Computed values

TiNb4Sn [Cmmm] / r2SCAN / Fermi-level DOS projected onto Ti 3d orbitals (per eV per Ti atom) 0.92 / Fermi-level DOS projected onto Nb 4d orbitals (per eV per Nb atom) 0.61 / Fermi-level DOS projected onto Sn 5s orbitals (per eV per Sn atom) 0.016 / Fermi-level DOS projected onto Sn 5p orbitals (per eV per Sn atom) 0.19
Fr3RbTe2 [P-4m2] / r2SCAN+rVV10 / CBM effective mass 0.29 m_0